Computed values

1. α-cristobalite SiO2(101) surface with 4.9 single silanol groups per nm², Si atom (in C2H6ClO3Si; bonded to O, C and Cl, and to O of the surface) of the adsorbed product of the step O-SiMe2Cl* + O3 → O-SiMeCl(OOOMe)* (earlier: SiMe2Cl2 binds at O-H and loses Cl as HCl), surface concentration Γ = 0.61 nm⁻²: r2SCAN+rVV10 (remark: the product may have lower forms) Si-O bond distance 1.68 Å, Si-C bond distance 1.83 Å, Si-Cl bond distance 2.04 Å, Si(adsorbate)-O(surface) bond distance 1.62 Å, height above the topmost non-hydrogen atom of the adsorbate-free surface 1.3 Å